| Formula | Symmetry | Functional | Lowest optical phonon at the zone centre (negative if imaginary) [cm⁻¹] |
|---|---|---|---|
| LiBa2CuSb2 | P-6m2 | PET-OMat-S (machine-learned potential) | 63.17 |
| HfNAt | Pmmn, #59 | rev-vdW-DF2 | 31.46 |